| crystal | space group | theory | result |
|---|---|---|---|
| YCo4In | F-43m | r2SCAN meta-GGA | yttrium 4d density of states at the Fermi energy per eV per yttrium atom 0.38; cobalt 3d density of states at the Fermi energy per eV per cobalt atom 1.34; indium 5s density of states at the Fermi energy per eV per indium atom 0.028; indium 5p density of states at the Fermi energy per eV per indium atom 0.56 |
| Pu1 S3 Tl1 Zn1 | Cmcm | r2SCAN+rVV10 | E above hull 53 meV/atom; atomization energy per atom 4.11 eV per atom; density ρ 6.75 g/cc; formation energy with SOC -1.239 eV per atom |
| Cl6 Cs2 Cu2 Tl1 | C2/m | r2SCAN+rVV10 | saturation magnetization 0.034 T; spin polarisation P(EF) -100 % |
| U4Tc7Ge6 | Im-3m | r2SCAN meta-GGA | absolute local spin moment on U including SOC 0.79 μB; absolute local spin moment on Tc including SOC 0.22 μB; net spin magnetisation including spin-orbit coupling 1.93 μB per formula unit |